Q: What does r2SCAN meta-GGA give for Mg$_{2}$Zn$_{2}$Sn (space group Cmmm)?
A: The n(Zn 3d) per atom summed over filled states is 10, the mean energy of the filled zinc 3d states measured from the Fermi level is -7.81 eV, the n(Sn 5s) per atom summed over filled states is 1.8, the mean energy of the filled tin 5s states measured from the Fermi level is -7.49 eV, the n(Sn 5p) per atom summed over filled states is 3.7 and the mean energy of the filled tin 5p states measured from the Fermi level is -3.16 eV.

Task: estimate the r2SCAN+rVV10 result for WO2IBr (space group Cc).
Answer: n(Br 4p) per atom summed over filled states 5.3 and bromine 4p band centre (filled states only, valence band top at zero) -2.08 eV

Task: estimate the r2SCAN meta-GGA result for O3-NaRhO$_{2}$.
Answer: n(Rh 4d) per atom summed over filled states 7.4, rhodium 4d band centre (filled states only, valence band top at zero) -2.36 eV, n(O 2p) per atom summed over filled states 5.0 and oxygen 2p band centre (filled states only, valence band top at zero) -4.40 eV

Q: What does r2SCAN+rVV10 give for PdV2Se2S4 (space group C2/m)?
A: The n(Pd 4d) per atom summed over filled states is 8.9, the mean energy of the filled palladium 4d states measured from the Fermi level is -3.49 eV, the n(V 3d) per atom summed over filled states is 3.8, the mean energy of the filled vanadium 3d states measured from the Fermi level is -2.79 eV, the n(Se 4p) per atom summed over filled states is 4.2 and the mean energy of the filled selenium 4p states measured from the Fermi level is -3.37 eV.

Task: estimate the r2SCAN meta-GGA result for Al$_{2}$AmS$_{4}$ (space group Cccm).
Answer: n(Al 3p) per atom summed over filled states 1.6, n(Am 6d) per atom summed over filled states 1.4, n(Am 5f) per atom summed over filled states 7.0, americium 5f band centre (filled states only, valence band top at zero) -0.15 eV, n(S 3p) per atom summed over filled states 4.7 and sulfur 3p band centre (filled states only, valence band top at zero) -4.50 eV

Task: estimate the r2SCAN meta-GGA result for CeTh$_{2}$N$_{4}$ (space group Pbam).
Answer: n(Ce 5d) per atom summed over filled states 1.7, cerium 5d band centre (filled states only, valence band top at zero) -2.39 eV, n(Ce 4f) per atom summed over filled states 1.0, cerium 4f band centre (filled states only, valence band top at zero) -0.99 eV, n(Th 6d) per atom summed over filled states 1.8 and thorium 6d band centre (filled states only, valence band top at zero) -2.50 eV

Task: estimate the r2SCAN+rVV10 result for MnCr$_{2}$VTe$_{6}$ (space group R3).
Answer: n(Te 5s) per atom summed over filled states 1.8, mean energy of the filled tellurium 5s states measured from the Fermi level -11.37 eV, n(Te 5p) per atom summed over filled states 4.5 and mean energy of the filled tellurium 5p states measured from the Fermi level -2.99 eV

Task: estimate the r2SCAN meta-GGA result for LaTaRh$_{2}$Sb$_{2}$ (space group Pmn2$_{1}$).
Answer: n(Rh 4d) per atom summed over filled states 8.4, rhodium 4d band centre (filled states only, valence band top at zero) -2.90 eV, n(Sb 5s) per atom summed over filled states 1.5, antimony 5s band centre (filled states only, valence band top at zero) -9.91 eV, n(Sb 5p) per atom summed over filled states 3.6 and antimony 5p band centre (filled states only, valence band top at zero) -3.24 eV

Q: What does r2SCAN meta-GGA give for Cu2Au5Zn5 (space group C2/m)?
A: The n(Cu 3d) per atom summed over filled states is 9.8, the mean energy of the filled copper 3d states measured from the Fermi level is -2.91 eV, the n(Au 5d) per atom summed over filled states is 9.8, the mean energy of the filled gold 5d states measured from the Fermi level is -5.14 eV, the n(Zn 3d) per atom summed over filled states is 10 and the mean energy of the filled zinc 3d states measured from the Fermi level is -7.84 eV.

Q: What does r2SCAN+rVV10 give for C$_{14}$H$_{10}$N$_{4}$O$_{4}$ (space group P-1)?
A: The n(N 2p) per atom summed over filled states is 3.5 and the nitrogen 2p band centre (filled states only, valence band top at zero) is -3.65 eV.

Q: What does r2SCAN meta-GGA give for Y2TiSnO7 (space group Imma)?
A: The n(Y 4d) per atom summed over filled states is 1.1, the yttrium 4d band centre (filled states only, valence band top at zero) is -2.75 eV, the n(Ti 3d) per atom summed over filled states is 1.9, the titanium 3d band centre (filled states only, valence band top at zero) is -3.05 eV, the n(Sn 5s) per atom summed over filled states is 0.6 and the tin 5s band centre (filled states only, valence band top at zero) is -6.23 eV.

Task: estimate the r2SCAN meta-GGA result for CaAu$_{3}$Ge (space group I4mm).
Answer: n(Au 5d) per atom summed over filled states 9.7, mean energy of the filled gold 5d states measured from the Fermi level -4.74 eV, n(Ge 4s) per atom summed over filled states 1.6, mean energy of the filled germanium 4s states measured from the Fermi level -9.09 eV, n(Ge 4p) per atom summed over filled states 3.4 and mean energy of the filled germanium 4p states measured from the Fermi level -3.71 eV

Q: What does r2SCAN meta-GGA give for AgMg(SeO$_{3}$)$_{2}$ (space group C2/m)?
A: The n(Ag 4d) per atom summed over filled states is 9.4, the silver 4d band centre (filled states only, valence band top at zero) is -3.42 eV, the n(Se 4p) per atom summed over filled states is 2.1, the selenium 4p band centre (filled states only, valence band top at zero) is -5.15 eV, the n(O 2p) per atom summed over filled states is 5.0 and the oxygen 2p band centre (filled states only, valence band top at zero) is -3.06 eV.

Task: estimate the r2SCAN meta-GGA result for La$_{3}$Ni$_{2}$Pt$_{2}$Ge$_{4}$ (space group Immm).
Answer: n(La 5d) per atom summed over filled states 2.0, mean energy of the filled lanthanum 5d states measured from the Fermi level -2.71 eV, n(La 4f) per atom summed over filled states 0.2, mean energy of the filled lanthanum 4f states measured from the Fermi level -1.91 eV, n(Ni 3d) per atom summed over filled states 8.9 and mean energy of the filled nickel 3d states measured from the Fermi level -1.91 eV

Task: estimate the r2SCAN+rVV10 result for (C4H6O6)(C4H4N2) (space group P1).
Answer: n(N 2p) per atom summed over filled states 3.6 and nitrogen 2p band centre (filled states only, valence band top at zero) -4.51 eV

Q: What does r2SCAN meta-GGA give for Sc7Rh2Bi2 (space group Imm2)?
A: The n(Sc 3d) per atom summed over filled states is 1.8, the mean energy of the filled scandium 3d states measured from the Fermi level is -1.70 eV, the n(Rh 4d) per atom summed over filled states is 8.4, the mean energy of the filled rhodium 4d states measured from the Fermi level is -2.85 eV, the n(Bi 6s) per atom summed over filled states is 1.7 and the mean energy of the filled bismuth 6s states measured from the Fermi level is -11.42 eV.

Task: estimate the r2SCAN+U result for Cu$_{3}$(TeO$_{3}$)Cl$_{3}$ (space group P-1).
Answer: n(Cu 3d) per atom summed over filled states 9.4, copper 3d band centre (filled states only, valence band top at zero) -3.24 eV, n(O 2p) per atom summed over filled states 5.1, oxygen 2p band centre (filled states only, valence band top at zero) -4.25 eV, n(Te 5s) per atom summed over filled states 1.4 and tellurium 5s band centre (filled states only, valence band top at zero) -9.41 eV

Task: estimate the r2SCAN+rVV10 result for AgTe (space group Pnma).
Answer: n(Ag 4d) per atom summed over filled states 9.9, silver 4d band centre (filled states only, valence band top at zero) -4.25 eV, n(Te 5s) per atom summed over filled states 1.9, tellurium 5s band centre (filled states only, valence band top at zero) -11.39 eV, n(Te 5p) per atom summed over filled states 4.4 and tellurium 5p band centre (filled states only, valence band top at zero) -3.00 eV

Q: What does r2SCAN meta-GGA give for SrIn$_{2}$F$_{6}$ (space group C2/c)?
A: The n(In 5s) per atom summed over filled states is 0.8, the indium 5s band centre (filled states only, valence band top at zero) is -3.63 eV, the n(In 5p) per atom summed over filled states is 0.8, the indium 5p band centre (filled states only, valence band top at zero) is -2.99 eV, the n(F 2p) per atom summed over filled states is 5.6 and the fluorine 2p band centre (filled states only, valence band top at zero) is -3.41 eV.

Task: estimate the r2SCAN meta-GGA result for LaYPd$_{4}$ (space group Cmcm).
Answer: n(Pd 4d) per atom summed over filled states 9.3 and mean energy of the filled palladium 4d states measured from the Fermi level -3.21 eV

Task: estimate the r2SCAN meta-GGA result for Zr$_{3}$Ni$_{4}$As$_{4}$ (space group I-42m).
Answer: n(Zr 4d) per atom summed over filled states 3.1, zirconium 4d band centre (filled states only, valence band top at zero) -2.75 eV, n(Ni 3d) per atom summed over filled states 8.9, nickel 3d band centre (filled states only, valence band top at zero) -2.06 eV, n(As 4s) per atom summed over filled states 1.6 and arsenic 4s band centre (filled states only, valence band top at zero) -11.38 eV

Task: estimate the r2SCAN meta-GGA result for Ni2ZnGa2 (space group P-3m1).
Answer: n(Ga 4p) per atom summed over filled states 2.5 and mean energy of the filled gallium 4p states measured from the Fermi level -3.73 eV

Q: What does r2SCAN+rVV10 give for BaYAgSe$_{3}$ (space group P2$_{1}$/m)?
A: The n(Ag 4d) per atom summed over filled states is 9.8, the silver 4d band centre (filled states only, valence band top at zero) is -3.93 eV, the n(Ba 5p) per atom summed over filled states is 6.0, the barium 5p band centre (filled states only, valence band top at zero) is -12.93 eV, the n(Y 4d) per atom summed over filled states is 1.8 and the n(Se 4p) per atom summed over filled states is 5.0.

Q: What does r2SCAN meta-GGA give for PuMgBe$_{2}$H$_{8}$ (space group P-3)?
A: The n(Pu 6d) per atom summed over filled states is 1.7, the mean energy of the filled plutonium 6d states measured from the Fermi level is -6.45 eV, the n(Pu 5f) per atom summed over filled states is 5.8, the mean energy of the filled plutonium 5f states measured from the Fermi level is -0.76 eV, the n(H 1s) per atom summed over filled states is 1.1 and the mean energy of the filled hydrogen 1s states measured from the Fermi level is -6.39 eV.

Task: estimate the r2SCAN+rVV10 result for K$_{3}$Y$_{2}$SbTe$_{6}$ (space group C2/m).
Answer: n(K 3p) per atom summed over filled states 6.0, potassium 3p band centre (filled states only, valence band top at zero) -13.74 eV, n(Y 4d) per atom summed over filled states 1.8, n(Sb 5s) per atom summed over filled states 2.0, antimony 5s band centre (filled states only, valence band top at zero) -8.18 eV and n(Sb 5p) per atom summed over filled states 2.5

Q: What does r2SCAN meta-GGA give for Na$_{3}$EuF$_{7}$ (space group Cm)?
A: The n(Eu 5d) per atom summed over filled states is 1.1, the europium 5d band centre (filled states only, valence band top at zero) is -2.21 eV, the n(Eu 4f) per atom summed over filled states is 5.9, the europium 4f band centre (filled states only, valence band top at zero) is -1.46 eV, the n(F 2p) per atom summed over filled states is 5.6 and the fluorine 2p band centre (filled states only, valence band top at zero) is -1.32 eV.

Task: estimate the r2SCAN meta-GGA result for Sr$_{2}$LaOsO$_{6}$ (space group P2$_{1}$/c).
Answer: n(O 2p) per atom summed over filled states 5.0 and oxygen 2p band centre (filled states only, valence band top at zero) -3.24 eV

Q: What does r2SCAN meta-GGA give for ZrCo$_{4}$Pt (space group F-43m)?
A: The n(Zr 4d) per atom summed over filled states is 3.3, the mean energy of the filled zirconium 4d states measured from the Fermi level is -2.92 eV, the n(Co 3d) per atom summed over filled states is 7.7, the mean energy of the filled cobalt 3d states measured from the Fermi level is -2.96 eV, the n(Pt 5d) per atom summed over filled states is 9.0 and the mean energy of the filled platinum 5d states measured from the Fermi level is -3.79 eV.

Task: estimate the r2SCAN+rVV10 result for Cs$_{3}$YTh$_{2}$Se$_{6}$ (space group C2/m).
Answer: n(Se 4p) per atom summed over filled states 4.7 and mean energy of the filled selenium 4p states measured from the Fermi level -4.07 eV

Q: What does r2SCAN meta-GGA give for LiZrNiAl (space group F-43m)?
A: The n(Zr 4d) per atom summed over filled states is 3.3, the zirconium 4d band centre (filled states only, valence band top at zero) is -1.59 eV, the n(Ni 3d) per atom summed over filled states is 8.8, the nickel 3d band centre (filled states only, valence band top at zero) is -1.80 eV, the n(Al 3p) per atom summed over filled states is 2.8 and the aluminum 3p band centre (filled states only, valence band top at zero) is -1.86 eV.

Task: estimate the r2SCAN meta-GGA result for CaTaNi$_{10}$ (space group Pmmm).
Answer: n(Ta 5d) per atom summed over filled states 3.9, mean energy of the filled tantalum 5d states measured from the Fermi level -3.10 eV, n(Ni 3d) per atom summed over filled states 8.9 and mean energy of the filled nickel 3d states measured from the Fermi level -2.11 eV

Q: What does r2SCAN+rVV10 give for In$_{2}$U$_{3}$Se$_{6}$ (space group C2/m)?
A: The n(Se 4p) per atom summed over filled states is 4.4 and the mean energy of the filled selenium 4p states measured from the Fermi level is -3.29 eV.